With DFT-r2SCAN, we obtain for a neutral H interstitial defect in zinc-blende beryllium polonide (F-43m, cubic) (calculated in a cell of 32 atoms) (remark: doubtful) a maximum spin magnetic moment on a single atom of 0.579 μ_B. With DFT (LDA), we obtain for a neutral Sb vacancy in AuSnSb2 (I-42d, tetragonal) (calculated in a cell of 32 atoms) an average DOS within approximately ±0.4 eV of the Fermi level of 0.507 states/eV per atom. Calculations on Sb at the Pb position (site 1 of 2) in MgPb4S5 (C2/m, monoclinic) (1/12 substitution) with TASK yield a theoretical largest spacing between adjacent energy levels near the Fermi level of 0.867 eV and a theoretical ε(lowest unoccupied) − ε(highest occupied) of 0.000 eV. With PET-OMAD-S (machine-learned potential), we obtain for Lu at the W position in hexagonal tungsten carbide (1/18 substitution) a substitution energy E_sub of 1.74 eV.